| crystal | case | theory | remark | ¹¹⁵In quadrupolar coupling constant C_Q [MHz] |
|---|---|---|---|---|
| amorphous InGaZnO4 with a low mass density of 5.53 g cm⁻³ | In atom (bonded to 6 O; 3.83 Å from the defect) at an O vacancy (charge 0; the missing O was bonded to 2 In and 2 Zn; nearest metals In at 1.6 Å, In at 1.9 Å, Zn at 2.4 Å, Zn at 3.1 Å and Ga at 3.6 Å) | LAK on r2SCAN geometries | such values missed their lab check, which had only other elements; a learned potential made the glass; the sign means little, as η is near 1 | 114 |